DFT results

Q: What does r2SCAN meta-GGA give for Mn2CoGe (F-43m) (-1.5% uniaxial strain along [001])?
A: The density of states within about 0.2 eV of the Fermi energy is 0.451 states/eV per atom, the average vF is 4.262 10⁵ m/s, the DOS spin polarization near EF is -17.54 %, the largest atomic spin magnetic moment is 3.839 Bohr magnetons, the strain-induced change in total energy is 0.164 meV/atom and the uniaxial normal stress (compression negative) is -0.145 GPa.

Q: What does r2SCAN meta-GGA give for Zr3PtGa5 (P-62m)?
A: The density of states within about 0.2 eV of the Fermi energy is 0.534 states/eV per atom.